Calculated properties

Formula	Symmetry	System	Theory	Result
Ti7P4(20-1) slab	No. 12	half a layer of Ti termination above P	r2SCAN	work function 3.60 eV
LaSc0.5Lu0.5O3	No. 62	random solid solution	HSE06	calculated band gap 5.96 eV